Computed values

VPt2Se6 (space group C2/m, monoclinic) | PBE+D3(BJ) (remark: doubtful: the cell's symmetry or starting geometry may have kept it from a lower structure) | DOS near EF (about ±0.2 eV) 0.461 states/eV per atom | spin polarisation of the electronic states near the Fermi level 65.71 % | maximum spin magnetic moment on a single atom 1.465 Bohr magnetons
Zr2TaRuO8 (space group Imm2, orthorhombic) | SCAN | theoretical energy band gap 0.41 eV
LaNi2Pt3 (space group Cmmm) | SevenNet-l3i5 (machine-learned potential) | E_f -0.63 eV per atom
(010)-oriented titanium digermanide surface (space group Immm, orthorhombic), 7.0 Å thick layer | DFT-PBEsol | surface energy 1.63 J m-2
rutile HfO2 (space group P42/mnm), (001) surface, 8.0 Å film | DFT-PBEsol | electron affinity (EA) 2.04 eV; vs expt.: HfO2 (phase not stated): electron affinity = 2.7 eV
(0001)-oriented CoIr2 surface (space group P-3m1, trigonal), 6.4 Å thick layer | PW91 (remark: doubtful) | net magnetic moment μ 0.86 μB per atom
LiInSnO4 (space group Pmc21, orthorhombic), neutral indium vacancy, calculated in a cell of 28 atoms | DFT-PBE | total spin moment ms of the cell 3 Bohr magnetons | maximum spin magnetic moment on a single atom 0.551 Bohr magnetons
(110)-oriented Sc3Y2N5 surface (space group I4/mmm, tetragonal), 4.7 Å thick layer | PET-OMat-S (machine-learned potential) | surface energy 0.94 J m-2
(11-20)-oriented ilmenite cadmium metastannate surface (space group R-3, rhombohedral), 8.2 Å thick layer | PET-OMAD-S (machine-learned potential) | surface energy 1.13 J m-2
FePd (space group R-3m), (11-20) surface, 4.0 Å film | DFT-PBEsol (remark: doubtful: differences from other cells or methods may come from unequal k-meshes, smearings or other settings) | maximum spin magnetic moment on a single atom 2.965 Bohr magnetons
WMoN2 (space group P63/mmc, hexagonal), substitutional chlorine impurity at the nitrogen site, 1-in-16 replacement | DFT-PBE | DOS near EF (about ±0.4 eV) 0.476 states/eV per atom
ZrTaNb2N4 (space group P-6m2, hexagonal), neutral zirconium-on-niobium antisite, calculated in a cell of 32 atoms | DFT-PBEsol | DOS near EF (about ±0.4 eV) 0.267 states/eV per atom
(100)-oriented TiCuAl4 surface (space group P4/nmm, tetragonal), 6.1 Å thick layer | DFT-PBE | avg. NN distance rNN 2.532 Å | film thickness (nucleus to nucleus) 5.179 Å | minimum nearest-neighbour distance 2.380 Å
(110)-oriented hafnium zirconate surface (space group I41/a, tetragonal), 3.5 Å thick layer | DFT (r2SCAN) | theoretical energy band gap 4.18 eV
SrCdPI (space group Pmm2, orthorhombic), substitutional mercury impurity at the cadmium site, 1-in-8 replacement | HSE06@PBE | theoretical max. energy gap near EF 1.755 eV | theoretical energy of the lowest unoccupied state relative to the highest occupied state 1.755 eV
CaCl2-type germanium(IV) oxide (space group Pnnm, orthorhombic), substitutional fluorine impurity at the oxygen site, doped at 1 in 16, biaxially strained by -1% in the (100) plane | DFT-PBEsol | substitution energy E_sub 1.15 eV
CsKSe (space group F-43m, cubic) | DFT-PBEsol (remark: without LO-TO splitting) | top zone-centre optical mode 101 1/cm
B20 nickel monosilicide (space group P213, cubic) | DFT (r2SCAN) | DOS near EF (about ±0.2 eV) 0.310 states/eV per atom
CdBeSeTe (space group P3m1, trigonal), substitutional bromine impurity at the tellurium site, 1-in-9 replacement | DFT (LDA) (remark: doubtful: it includes the strain energy of another functional's geometry) | substitution energy E_sub 0.77 eV
BaSi2 (space group P6/mmm), (11-20) surface, 4.1 Å film | DFT-PBEsol | avg. NN distance rNN 2.686 Å | film thickness (nucleus to nucleus) 2.443 Å | minimum nearest-neighbour distance 2.287 Å
(11-20)-oriented Mg2CdZnS4 surface (space group P3m1, trigonal), 10.1 Å thick layer | RPBE (remark: doubtful: it includes the strain energy of another functional's geometry) | surface energy 0.41 J m-2
LaPt2Si2 (space group P4/nmm) | DFT-PBEsol | DOS near EF (about ±0.4 eV) 0.499 states/eV per atom
InGaAl2O6 (space group Cm), Hg substituting for Al (6-fold site), 1 in 6 | DFT-PBE | total spin moment ms of the cell 1 Bohr magnetons | maximum spin magnetic moment on a single atom 0.185 Bohr magnetons
iron diindium tetrasulfide (space group Fd-3m, cubic) | DFT-PBE | E_f -0.47 eV per atom
Be2CdZnTeSe3 (space group Cm, monoclinic) | PET-OMat-S (machine-learned potential) | average volume per atom 23.0 Å3/atom
(010)-oriented Ge2BiSbTe5 surface (space group Cm, monoclinic), 9.1 Å thick layer | DFT (LDA) (remark: doubtful: it includes the strain energy of another functional's geometry) | surface energy 0.28 J m-2
Cd3SeTe2 (space group I-4m2, tetragonal), neutral cadmium vacancy (next to 4 Te), 30-site supercell, all Δμ = 0 relative to the elemental phases | DFT-PBE (remark: doubtful: it includes the strain energy of another functional's geometry) | energy of formation 2.02 eV
Na3MnCPO7 (space group P21/m) | hybrid DFT (HSE06) | theoretical energy band gap 4.48 eV
AgLiCl2 (space group R-3m) | HSE03 | theoretical energy band gap 3.82 eV
MgRuSn4 (space group I4/mcm), neutral Ru vacancy, 24-atom cell | DFT-PBE | DOS near EF (about ±0.4 eV) 0.373 states/eV per atom
CsY, slab cut parallel to the (10-10) plane, approx. thickness 8 Å, Rb instead of the outermost Cs | DFT-PBEsol | DOS near EF (about ±0.2 eV) 1.678 states/eV per atom
InAlP2 (space group P-4m2, tetragonal), neutral indium-on-aluminum antisite, 32-site supercell, all Δμ = 0 relative to the elemental phases | DFT (r2SCAN) | energy of formation 0.74 eV